| crystal | case | method | remark | transition-state energy (relative to the separated reactants) [eV] | activation barrier (from the adsorbed state) [eV] | reaction energy (from the separated reactants to the adsorbed products) [eV] | reaction energy (from the separated reactants to the separated products) [eV] |
|---|---|---|---|---|---|---|---|
| non-crystalline Si₃N₄ with 4.3 surface NH₂ and 4.3 surface NH per square nanometer | reaction [C2H3O2]* + HfI4 → I* + [C2H3O2]HfI3 at a full inhibitor layer of acetic acid (bound by AcOH + NH2* → C2H3O2* + NH3; 4.3 per nm²), less one molecule per cell,, simulation cell cross-section 1.16 nm² | ωB97M-V//r²SCAN+rVV10 | not checked against measurements; its edge-sharing tetrahedra may be unusually reactive; one patch of a glass that a learned potential made; the slab has a lower form | 0.48 | 2.73 | -0.96 | 0.11 |